DFT results

* ScHf2V (Pmm2): PET-OMat-S (machine-learned potential) formation energy 0.22 eV/atom
* cadmium sulphide (P63mc): DFT-PBEsol formation energy -0.68 eV/atom; vs measured: CdS (α (hexagonal), P63mc): formation enthalpy = -162 kJ/mol (298 K)
* Ti2WNiSi4 (Pm): DFT-PBEsol formation energy -0.48 eV/atom
* TaVO5 (I4mm): DFT-PBE formation energy -2.42 eV/atom
* α-zirconium monosilicide (Pnma): DFT-PBE (remark: doubtful: it includes the strain energy of another functional's geometry) formation energy -0.95 eV/atom; vs measured: formation enthalpy = -37 kcal/mol (FeB type, 298 K)
* Co3Cd3Al7 (P63/mmc): DFT-PBE formation energy -0.13 eV/atom
* MnPtAgSn (F-43m): MACE-MPA-0 (machine-learned potential) formation energy -0.16 eV/atom
* ordered Mg0.5Zn0.5Te (R3m): r²SCAN+D3(BJ) (remark: doubtful: it includes the strain energy of another functional's geometry) formation energy -0.76 eV/atom